Relaxed structures from a DFT study of Ta on Hf's site near the interface of monoclinic HfO2(001) on amorphous SiO2

They can include metastable forms and reference structures, such as a clean host or a free molecule. Learned potentials proposed many of the starting structures, and made any amorphous part.

A periodic cell (Hf49O178Si39Ta, charge -1), relaxed in r2SCAN:
267
Lattice="11.4649 0 0 0.1224 11.5557 0 0 0 26.6217" pbc="T T T"
O 0.502 4.013 0.022
O 3.405 11.228 0.031
O 10.492 1.803 0.1
O 7.874 8.807 0.124
O 2.779 8.415 0.23
O 6.194 4.15 0.298
O 2.769 2.212 0.495
O 9.611 5.294 0.471
O 0.556 9.273 0.495
O 7.447 0.201 0.664
Hf 5.663 11.387 0.745
O 5.35 6.981 0.925
Hf 9.971 8.996 0.954
Hf 0.789 2.23 1.221
Hf 7.79 4.47 1.25
Ta 3.554 6.759 1.264
Hf 9.134 0.761 1.405
Hf 4.773 3.15 1.382
Hf 0.066 5.532 1.521
Hf 2.386 10.071 1.537
O 1.179 0.285 1.748
O 3.599 4.792 1.658
Hf 6.854 7.968 1.738
O 8.332 2.662 1.809
O 10.521 7.317 1.942
O 5.89 9.701 1.914
O 5.529 1.416 2.363
O 10.143 10.662 2.394
O 0.937 3.771 2.534
O 7.75 6.152 2.458
O 1.562 6.393 2.568
O 3.367 8.44 2.583
O 10.839 1.733 2.741
O 8.593 8.674 2.74
O 3.902 11.002 2.715
O 6.321 4.003 2.826
O 3.608 2.866 3.207
O 10.313 5.09 3.214
O 8.185 0.555 3.302
O 1.296 9.73 3.267
Hf 2.738 4.766 3.549
O 5.949 7.603 3.574
Hf 0.376 11.541 3.64
Hf 7.194 2.295 3.703
Hf 9.528 6.957 3.708
Hf 4.877 9.383 3.766
Hf 4.002 1.085 4.002
Hf 10.929 3.353 4.146
Hf 1.879 7.861 4.086
Hf 8.707 10.3 4.102
Hf 6.336 5.675 4.197
O 1.969 0.8 4.383
O 8.908 3.024 4.512
O 11.272 7.545 4.518
O 6.693 10.062 4.465
O 4.428 5.202 4.626
O 5.898 1.317 5.035
O 10.588 10.548 5.041
O 1.338 3.654 5.11
O 8.248 5.926 5.12
O 3.735 8.234 5.178
O 11.187 1.466 5.335
O 2.106 6.096 5.347
O 4.394 10.739 5.34
O 6.672 3.758 5.403
O 8.995 8.386 5.372
O 3.632 2.047 5.905
O 10.53 4.408 5.944
O 1.423 8.953 5.886
O 8.319 11.305 5.939
O 5.998 6.585 6.091
Hf 1.631 1.759 6.259
Hf 8.532 4.052 6.342
Hf 10.919 8.61 6.301
Hf 6.312 10.978 6.292
Hf 3.971 6.339 6.367
Hf 9.95 0.415 6.7
Hf 5.347 2.762 6.708
Hf 0.825 5.049 6.742
Hf 3.138 9.647 6.724
Hf 7.745 7.351 6.781
O 2.163 11.446 7.025
O 9.023 2.239 7.145
O 6.75 9.129 7.098
O 4.433 4.543 7.206
O 11.354 6.849 7.208
O 10.921 10.271 7.628
O 6.247 1.063 7.657
O 1.698 3.355 7.716
O 8.612 5.657 7.771
O 4.037 7.954 7.78
O 0.135 1.297 7.949
O 4.817 10.528 7.926
O 7.063 3.628 8.007
O 2.474 5.919 8.012
O 9.392 8.191 8.03
O 8.865 0.081 8.521
O 4.305 2.426 8.549
O 2.031 9.296 8.491
O 11.185 4.7 8.602
O 6.708 7.04 8.7
Hf 7.949 1.873 8.9
Hf 5.699 8.806 8.93
Hf 1.121 11.113 8.855
Hf 3.351 4.209 8.972
Hf 10.268 6.508 9.043
Hf 4.734 0.597 9.276
Hf 9.411 9.828 9.338
Hf 0.191 2.895 9.361
Hf 7.136 5.205 9.425
Hf 2.527 7.556 9.433
O 2.738 0.242 9.671
O 7.423 9.539 9.724
O 9.67 2.432 9.885
O 5.13 4.886 9.88
O 0.557 7.111 9.901
O 11.285 10.125 10.193
O 6.618 0.839 10.251
O 2.047 3.168 10.312
O 8.993 5.378 10.399
O 4.457 7.728 10.4
O 0.491 0.989 10.54
O 7.364 3.291 10.542
O 5.163 10.227 10.508
O 2.849 5.6 10.622
O 9.714 7.914 10.729
O 4.345 1.607 11.082
O 2.135 8.852 11.09
O 8.99 10.962 11.131
O 11.277 3.882 11.257
Hf 2.34 1.204 11.523
O 6.743 6.122 11.541
Hf 9.24 3.635 11.59
Hf 4.739 5.924 11.62
Hf 7.084 10.464 11.592
Hf 0.135 8.264 11.687
Hf 6.157 2.198 11.789
Hf 10.77 11.545 11.812
Hf 3.871 9.47 11.89
Hf 1.58 4.591 12.02
Hf 8.437 7.039 12.379
O 7.56 8.771 12.378
O 3.043 11.144 12.37
O 5.027 3.845 12.491
O 1.478 6.886 12.546
O 11.026 9.847 12.7
O 9.659 1.656 12.807
O 7.226 0.672 12.88
O 2.555 2.886 12.851
O 4.014 7.742 13.022
O 0.703 0.66 13.145
O 7.628 3.08 13.057
O 9.38 4.947 13.1
O 5.478 10.501 13.084
O 10.505 7.09 13.182
O 3.309 5.408 13.255
Si 4.015 3.091 13.54
O 4.782 1.584 13.63
Si 8.265 1.709 13.648
Si 2.724 6.894 13.575
O 0.51 4.795 13.659
Si 10.621 5.599 13.936
Si 5.034 0.028 14.242
O 1.595 9.809 14.258
O 8.062 6.946 14.367
Si 0.825 11.276 14.449
O 3.911 3.554 15.042
O 2.278 7.382 15.06
O 3.937 10.995 15.092
O 10.781 11.024 15.051
O 8.2 1.676 15.276
O 6.143 0.225 15.392
O 10.435 5.417 15.541
Si 1.581 8.775 15.52
O 8.919 9.138 15.579
O 1.523 0.395 15.701
Si 8.194 7.678 15.777
O 11.489 8.624 15.914
Si 10.333 9.776 15.997
Si 6.888 1.372 16.232
Si 2.889 11.089 16.3
O 5.982 2.718 16.444
O 6.74 7.853 16.449
Si 4.592 3.57 16.49
O 2.407 9.572 16.681
O 4.773 5.134 16.839
O 8.999 6.901 16.983
Si 10.238 5.876 17.073
O 3.482 2.936 17.469
O 10.26 10.323 17.503
O 3.39 0.284 17.577
O 0.1 6.628 17.612
O 4.517 7.703 17.635
O 7.211 0.768 17.697
Si 6.021 8.322 17.802
Si 4.143 6.147 17.94
O 6.26 9.912 17.877
O 2.557 5.976 18.081
O 10.002 4.687 18.196
Si 3.039 1.669 18.35
O 1.462 1.69 18.675
Si 7.013 11.078 18.713
Si 1.171 6.39 18.787
Si 10.056 10.573 19.072
O 6.529 7.735 19.244
O 4.846 5.709 19.325
O 8.451 10.648 19.353
O 10.701 0.379 19.469
O 1.368 7.733 19.646
O 3.946 1.74 19.667
Si 10.668 4.395 19.678
O 0.606 5.212 19.741
Si 0.354 1.477 19.845
O 10.755 9.376 19.921
O 5.951 11.418 19.88
O 10.995 2.85 19.978
Si 6.018 6.472 20.124
O 7.274 5.495 20.334
O 1.812 10.163 20.447
Si 0.743 8.934 20.506
Si 4.802 0.822 20.675
O 9.708 4.87 20.892
O 1.168 1.035 21.197
O 5.794 1.789 21.485
Si 8.254 5.062 21.545
O 3.669 0.025 21.552
O 5.357 6.837 21.569
Si 2.186 11.274 21.587
O 5.077 4.222 22.069
O 0.581 8.497 22.059
O 7.654 3.666 22.16
Si 6.162 3.054 22.398
Si 4.956 5.725 22.689
O 8.266 6.262 22.656
O 1.709 10.646 23.02
O 3.545 5.949 23.388
Si 0.761 9.355 23.425
O 6.025 2.463 23.904
O 6.03 5.779 23.887
O 10.773 9.811 23.939
Si 7.382 6.622 23.989
O 10.079 0.683 24.323
O 7.031 8.168 24.263
O 11.2 2.953 24.39
O 1.702 4.615 24.369
O 8.256 10.371 24.5
O 3.527 1.399 24.588
O 1.391 8.462 24.608
O 10.666 5.462 24.698
Si 3.169 5.144 24.769
Si 9.782 10.742 24.799
Si 4.792 2.397 24.929
O 4.144 3.864 25.007
Si 0.296 4.329 25.042
Si 11.067 1.582 25.193
O 8.14 6.029 25.279
Si 7.227 9.405 25.314
O 1.101 1.008 25.605
Si 9.686 6.232 25.731
O 5.907 10.203 25.738
O 10.033 7.779 25.908
Si 2.722 1.021 25.952
O 3.259 6.031 26.063
Si 1.298 8.119 26.191
O 5.234 1.784 26.38
O 9.95 10.751 26.413
O 0.815 6.648 26.599

A periodic cell (Hf49O178Si39Ta, charge -1, net moment 2 μB), relaxed in r2SCAN:
267
Lattice="11.4649 0 0 0.1224 11.5557 0 0 0 26.6217" pbc="T T T"
O 0.528 4.061 0.037
O 10.499 1.819 0.107
O 2.871 8.651 0.089
O 7.894 8.784 0.099
O 3.448 11.308 0.09
O 1.12 6.776 0.17
O 6.185 4.183 0.302
O 2.771 2.28 0.498
O 9.642 5.294 0.503
O 0.563 9.344 0.511
O 7.446 0.228 0.647
Hf 5.661 11.389 0.737
O 5.188 7.061 0.989
Hf 9.957 9.003 0.981
Ta 3.229 6.752 1.096
Hf 0.791 2.235 1.226
Hf 7.786 4.476 1.253
Hf 9.121 0.773 1.405
Hf 4.753 3.206 1.398
Hf 0.137 5.57 1.555
Hf 6.733 7.912 1.643
Hf 2.405 10.085 1.558
O 1.197 0.319 1.781
O 8.317 2.667 1.815
O 3.592 4.815 1.773
O 5.88 9.722 1.911
O 10.614 7.349 1.981
O 5.505 1.44 2.384
O 7.747 6.158 2.449
O 10.133 10.682 2.396
O 0.924 3.773 2.544
O 3.299 8.42 2.625
O 10.819 1.751 2.744
O 8.599 8.669 2.721
O 6.314 4.013 2.833
O 1.673 6.311 2.767
O 3.89 10.99 2.754
O 10.331 5.114 3.222
O 8.163 0.556 3.303
O 3.566 2.832 3.255
O 1.238 9.746 3.282
O 5.95 7.599 3.568
Hf 0.219 0.005 3.65
Hf 7.154 2.285 3.695
Hf 2.671 4.634 3.655
Hf 9.496 6.979 3.689
Hf 4.858 9.347 3.748
Hf 3.991 1.045 4.031
Hf 10.881 3.362 4.146
Hf 1.8 7.942 4.129
Hf 8.674 10.287 4.088
Hf 6.33 5.691 4.176
O 1.948 0.78 4.416
O 8.872 3.042 4.508
O 4.361 5.352 4.525
O 11.234 7.565 4.549
O 6.67 10.059 4.47
O 10.556 10.546 5.049
O 5.882 1.307 5.055
O 1.326 3.634 5.104
O 8.236 5.925 5.117
O 3.68 8.232 5.189
O 11.158 1.467 5.341
O 6.621 3.767 5.4
O 2.077 6.085 5.401
O 8.956 8.386 5.377
O 4.378 10.718 5.353
O 3.611 2.031 5.928
O 1.38 8.973 5.925
O 8.296 11.292 5.947
O 10.514 4.387 5.962
O 5.977 6.568 6.089
Hf 1.605 1.739 6.275
Hf 8.498 4.054 6.34
Hf 10.865 8.618 6.325
Hf 6.296 10.963 6.296
Hf 3.943 6.352 6.377
Hf 9.919 0.413 6.701
Hf 5.33 2.746 6.718
Hf 3.126 9.648 6.743
Hf 0.797 5.059 6.766
Hf 7.716 7.342 6.783
O 2.149 11.441 7.046
O 8.985 2.235 7.137
O 6.721 9.115 7.104
O 4.377 4.524 7.159
O 11.327 6.852 7.226
O 10.895 10.275 7.646
O 6.228 1.05 7.673
O 1.67 3.355 7.718
O 8.593 5.653 7.777
O 4.02 7.952 7.789
O 4.795 10.521 7.94
O 0.115 1.293 7.954
O 7.034 3.628 8.006
O 2.456 5.92 8.041
O 9.367 8.194 8.035
O 8.847 0.084 8.532
O 2.018 9.295 8.513
O 4.295 2.428 8.561
O 11.168 4.706 8.624
O 6.689 7.036 8.706
Hf 7.927 1.872 8.902
Hf 5.682 8.803 8.942
Hf 1.102 11.112 8.869
Hf 3.332 4.205 8.973
Hf 10.248 6.511 9.057
Hf 4.721 0.594 9.287
Hf 9.396 9.831 9.348
Hf 0.175 2.894 9.366
Hf 7.117 5.203 9.432
Hf 2.51 7.553 9.449
O 2.722 0.243 9.677
O 7.408 9.54 9.727
O 9.652 2.439 9.879
O 5.108 4.892 9.87
O 0.541 7.107 9.917
O 11.272 10.12 10.207
O 6.606 0.833 10.262
O 2.034 3.166 10.311
O 8.975 5.382 10.413
O 4.442 7.727 10.409
O 0.472 0.987 10.546
O 7.345 3.29 10.544
O 5.15 10.225 10.519
O 2.837 5.595 10.639
O 9.699 7.915 10.733
O 4.332 1.607 11.088
O 2.122 8.847 11.111
O 8.98 10.954 11.143
O 11.265 3.871 11.266
Hf 2.326 1.201 11.527
O 6.725 6.111 11.539
Hf 9.228 3.628 11.592
Hf 4.721 5.92 11.629
Hf 7.073 10.456 11.601
Hf 0.125 8.257 11.701
Hf 6.145 2.191 11.796
Hf 10.761 11.534 11.825
Hf 3.862 9.465 11.903
Hf 1.568 4.585 12.03
Hf 8.427 7.025 12.367
O 7.542 8.755 12.374
O 3.04 11.143 12.374
O 5.016 3.843 12.498
O 1.471 6.882 12.567
O 11.018 9.839 12.716
O 9.651 1.651 12.807
O 7.219 0.664 12.888
O 2.545 2.882 12.852
O 4.01 7.729 13.027
O 0.704 0.662 13.145
O 7.618 3.072 13.059
O 9.37 4.933 13.103
O 5.474 10.494 13.094
O 10.496 7.075 13.177
O 3.298 5.399 13.275
Si 4.003 3.085 13.545
O 4.779 1.58 13.628
Si 2.718 6.888 13.592
Si 8.26 1.702 13.651
O 0.498 4.786 13.668
Si 10.607 5.588 13.938
Si 5.035 0.029 14.247
O 1.6 9.821 14.268
O 8.076 6.93 14.358
Si 0.836 11.291 14.457
O 3.883 3.517 15.054
O 2.281 7.395 15.075
O 3.94 10.994 15.096
O 10.79 11.044 15.052
O 8.206 1.672 15.279
O 6.141 0.233 15.4
O 10.422 5.406 15.543
Si 1.587 8.791 15.533
O 8.931 9.144 15.532
O 1.535 0.413 15.705
Si 8.217 7.683 15.755
O 11.495 8.645 15.928
Si 10.331 9.79 15.985
Si 6.89 1.381 16.234
Si 2.9 11.106 16.308
O 5.996 2.737 16.428
O 6.759 7.856 16.416
Si 4.602 3.582 16.482
O 2.411 9.591 16.695
O 4.778 5.159 16.778
O 9.035 6.937 16.974
Si 10.256 5.888 17.072
O 3.525 2.969 17.508
O 10.214 10.337 17.487
O 3.417 0.312 17.571
O 0.147 6.611 17.582
O 4.556 7.715 17.642
O 7.204 0.786 17.706
Si 6.068 8.32 17.783
Si 4.188 6.153 17.919
O 6.309 9.908 17.865
O 2.606 5.988 18.098
O 10.01 4.717 18.211
Si 3.071 1.688 18.364
O 1.492 1.706 18.673
Si 7.023 11.086 18.717
Si 1.205 6.391 18.774
Si 10.058 10.59 19.059
O 6.616 7.708 19.198
O 4.94 5.675 19.266
O 10.729 0.385 19.44
O 8.46 10.685 19.373
O 1.372 7.74 19.628
O 3.964 1.74 19.691
Si 10.7 4.405 19.678
O 0.644 5.209 19.726
Si 0.376 1.484 19.832
O 10.761 9.385 19.889
O 5.935 11.391 19.87
O 11.011 2.854 19.959
Si 6.105 6.443 20.073
O 7.354 5.465 20.314
O 1.818 10.166 20.44
Si 0.743 8.941 20.484
Si 4.816 0.805 20.688
O 9.774 4.874 20.92
O 1.179 1.039 21.188
O 5.841 1.742 21.494
O 5.433 6.821 21.507
O 3.673 0.018 21.563
Si 8.307 5.039 21.55
Si 2.187 11.274 21.584
O 5.173 4.199 22.007
O 0.558 8.504 22.035
O 7.722 3.628 22.153
Si 6.225 3.02 22.387
Si 5.011 5.702 22.61
O 8.293 6.235 22.665
O 1.687 10.647 23.011
O 3.551 5.88 23.211
Si 0.728 9.36 23.401
O 6.063 2.457 23.901
O 6.033 5.793 23.856
O 10.742 9.816 23.921
Si 7.395 6.619 23.983
O 7.06 8.171 24.243
O 10.102 0.692 24.335
O 11.225 2.965 24.407
O 1.723 4.638 24.362
O 8.249 10.394 24.497
O 3.545 1.409 24.593
Si 3.219 5.165 24.649
O 1.333 8.45 24.584
O 10.724 5.496 24.741
Si 9.776 10.755 24.801
Si 4.819 2.41 24.92
O 4.16 3.87 24.931
Si 0.334 4.338 25.053
Si 11.087 1.592 25.206
O 8.161 6.04 25.284
Si 7.236 9.405 25.307
O 1.124 1.033 25.637
O 5.917 10.202 25.737
Si 9.7 6.22 25.762
O 3.42 6.139 25.853
Si 2.754 1.071 25.974
O 10.133 7.738 25.978
Si 1.365 8.266 26.188
O 5.237 1.826 26.386
O 9.943 10.748 26.415

A periodic cell (Hf49O178Si39Ta, net moment 1 μB), relaxed in r2SCAN:
267
Lattice="11.4649 0 0 0.1224 11.5557 0 0 0 26.6217" pbc="T T T"
O 10.509 1.822 0.101
O 0.527 4.074 0.055
O 2.877 8.603 0.137
O 7.922 8.797 0.1
O 3.448 11.293 0.089
O 1.182 6.728 0.203
O 6.149 4.193 0.295
O 2.777 2.268 0.486
O 9.649 5.296 0.522
O 0.587 9.313 0.514
O 7.46 0.225 0.636
Hf 5.68 11.4 0.707
O 5.249 7.073 0.904
Hf 9.982 9.014 0.977
Ta 3.395 6.772 1.074
Hf 0.791 2.236 1.223
Hf 7.762 4.479 1.234
Hf 9.131 0.781 1.402
Hf 4.726 3.192 1.37
Hf 0.113 5.572 1.577
Hf 2.405 10.105 1.565
O 3.553 4.832 1.716
Hf 6.789 7.971 1.669
O 1.191 0.317 1.775
O 8.307 2.675 1.794
O 5.868 9.724 1.902
O 10.622 7.355 1.993
O 5.482 1.438 2.362
O 7.732 6.165 2.43
O 10.133 10.681 2.397
O 0.909 3.785 2.543
O 3.275 8.389 2.598
O 10.819 1.752 2.738
O 1.716 6.312 2.742
O 8.591 8.67 2.712
O 6.299 4.018 2.815
O 3.871 10.972 2.774
O 3.549 2.843 3.224
O 10.329 5.124 3.23
O 8.158 0.563 3.29
O 1.245 9.748 3.284
O 5.93 7.599 3.533
Hf 0.215 0.009 3.659
Hf 7.147 2.294 3.686
Hf 2.65 4.628 3.664
Hf 9.491 6.982 3.705
Hf 4.848 9.352 3.761
Hf 3.983 1.054 4.029
Hf 1.785 7.941 4.141
Hf 8.669 10.302 4.096
Hf 10.871 3.357 4.156
Hf 6.322 5.688 4.17
O 1.942 0.789 4.405
O 8.862 3.045 4.495
O 4.34 5.365 4.487
O 11.231 7.56 4.55
O 6.66 10.053 4.458
O 5.875 1.316 5.036
O 10.553 10.554 5.046
O 1.325 3.641 5.093
O 8.227 5.929 5.104
O 3.665 8.243 5.172
O 11.155 1.474 5.337
O 6.611 3.779 5.384
O 2.069 6.086 5.388
O 8.953 8.389 5.367
O 4.378 10.726 5.352
O 3.604 2.042 5.908
O 1.371 8.971 5.924
O 8.288 11.296 5.933
O 10.506 4.383 5.958
O 5.964 6.576 6.064
Hf 1.601 1.74 6.282
Hf 8.487 4.054 6.343
Hf 10.855 8.619 6.339
Hf 6.288 10.963 6.301
Hf 3.933 6.353 6.377
Hf 9.912 0.416 6.71
Hf 5.326 2.75 6.716
Hf 0.786 5.062 6.776
Hf 7.705 7.344 6.785
Hf 3.117 9.653 6.75
O 2.144 11.445 7.038
O 8.975 2.236 7.127
O 4.37 4.529 7.141
O 6.716 9.118 7.095
O 11.322 6.854 7.223
O 10.889 10.273 7.642
O 6.218 1.048 7.659
O 1.661 3.352 7.708
O 8.584 5.651 7.764
O 4.012 7.95 7.773
O 0.107 1.291 7.949
O 4.788 10.518 7.935
O 7.024 3.626 7.995
O 2.449 5.918 8.03
O 9.358 8.193 8.027
O 8.836 0.082 8.522
O 4.287 2.43 8.546
O 2.014 9.299 8.509
O 11.164 4.707 8.618
O 6.679 7.034 8.688
Hf 7.918 1.872 8.905
Hf 5.674 8.803 8.945
Hf 1.094 11.113 8.876
Hf 3.327 4.207 8.974
Hf 10.238 6.512 9.064
Hf 4.71 0.596 9.287
Hf 0.167 2.894 9.37
Hf 7.109 5.203 9.435
Hf 9.388 9.829 9.355
Hf 2.502 7.553 9.454
O 2.712 0.249 9.669
O 7.399 9.536 9.722
O 9.643 2.438 9.868
O 5.101 4.891 9.859
O 0.534 7.103 9.913
O 11.267 10.123 10.203
O 6.598 0.836 10.252
O 2.031 3.17 10.303
O 8.973 5.378 10.401
O 4.438 7.729 10.396
O 0.465 0.989 10.545
O 7.338 3.29 10.538
O 5.142 10.227 10.514
O 2.833 5.599 10.632
O 9.694 7.917 10.725
O 4.324 1.608 11.078
O 2.117 8.84 11.107
O 8.973 10.953 11.135
O 11.259 3.866 11.26
Hf 2.318 1.203 11.532
O 6.722 6.109 11.525
Hf 9.221 3.623 11.594
Hf 4.716 5.915 11.63
Hf 7.065 10.456 11.602
Hf 0.119 8.251 11.706
Hf 6.138 2.19 11.796
Hf 10.756 11.533 11.83
Hf 3.86 9.463 11.903
Hf 1.561 4.586 12.032
Hf 8.419 7.025 12.378
O 7.532 8.755 12.37
O 3.03 11.139 12.36
O 5.011 3.844 12.488
O 1.467 6.875 12.564
O 11.005 9.832 12.709
O 9.644 1.653 12.798
O 2.542 2.882 12.849
O 7.215 0.663 12.88
O 4.01 7.714 13.011
O 0.699 0.655 13.145
O 7.612 3.069 13.053
O 9.362 4.932 13.097
O 5.465 10.498 13.087
O 10.49 7.07 13.17
O 3.292 5.391 13.268
Si 4.001 3.091 13.545
O 4.777 1.583 13.618
Si 8.254 1.701 13.649
Si 2.717 6.881 13.589
O 0.487 4.779 13.66
Si 10.599 5.584 13.94
Si 5.032 0.031 14.246
O 1.596 9.815 14.261
O 8.075 6.93 14.36
Si 0.833 11.284 14.462
O 3.894 3.527 15.052
O 2.287 7.391 15.068
O 3.933 10.999 15.087
O 10.787 11.032 15.053
O 8.204 1.669 15.274
O 6.141 0.23 15.392
O 10.418 5.399 15.542
Si 1.588 8.784 15.529
O 8.932 9.135 15.544
O 1.531 0.407 15.708
Si 8.217 7.674 15.766
O 11.497 8.63 15.92
Si 10.335 9.778 15.992
Si 6.892 1.373 16.235
Si 2.899 11.101 16.308
O 5.994 2.724 16.432
O 6.757 7.841 16.419
Si 4.604 3.575 16.488
O 2.414 9.584 16.688
O 4.789 5.147 16.797
O 9.035 6.922 16.979
Si 10.258 5.874 17.076
O 3.517 2.956 17.5
O 10.237 10.318 17.496
O 3.418 0.301 17.571
O 0.15 6.596 17.583
O 7.213 0.772 17.701
O 4.558 7.706 17.651
Si 6.069 8.313 17.786
Si 4.193 6.144 17.932
O 6.311 9.9 17.859
O 2.612 5.976 18.102
O 10.014 4.701 18.213
Si 3.071 1.678 18.364
O 1.494 1.69 18.684
Si 7.031 11.073 18.712
Si 1.208 6.374 18.775
Si 10.065 10.572 19.067
O 6.623 7.706 19.202
O 4.943 5.676 19.285
O 8.466 10.666 19.369
O 10.733 0.367 19.454
O 1.371 7.721 19.637
O 3.971 1.732 19.686
Si 10.709 4.387 19.679
O 0.654 5.188 19.724
Si 0.379 1.467 19.843
O 10.763 9.37 19.909
O 5.945 11.38 19.867
O 11.014 2.837 19.972
Si 6.116 6.444 20.079
O 7.365 5.467 20.328
Si 0.748 8.922 20.493
O 1.825 10.144 20.452
Si 4.822 0.794 20.678
O 9.787 4.865 20.924
O 1.183 1.018 21.202
O 5.845 1.734 21.485
O 5.454 6.821 21.522
O 3.683 0.007 21.561
Si 8.323 5.027 21.552
Si 2.2 11.256 21.587
O 5.188 4.192 22.02
O 0.572 8.484 22.05
O 7.736 3.614 22.153
Si 6.24 3.006 22.376
Si 5.03 5.698 22.613
O 8.313 6.208 22.69
O 1.717 10.624 23.024
O 3.569 5.878 23.222
Si 0.76 9.338 23.41
O 6.082 2.429 23.892
O 6.038 5.788 23.875
Si 7.406 6.603 23.991
O 10.782 9.8 23.953
O 7.087 8.16 24.249
O 10.117 0.69 24.328
O 11.252 2.968 24.413
O 1.73 4.67 24.392
O 8.277 10.39 24.496
O 3.557 1.368 24.584
Si 3.245 5.14 24.642
O 1.365 8.419 24.599
O 10.719 5.488 24.753
Si 9.804 10.751 24.799
Si 4.829 2.375 24.892
O 4.157 3.826 24.9
Si 0.34 4.343 25.065
Si 11.099 1.59 25.198
O 8.157 6.039 25.316
Si 7.26 9.402 25.294
O 1.128 1.023 25.638
O 5.936 10.192 25.729
Si 9.702 6.215 25.773
O 3.493 6.072 25.88
Si 2.756 1.054 25.963
O 10.165 7.723 25.995
Si 1.377 8.22 26.197
O 5.245 1.812 26.373
O 9.967 10.752 26.418
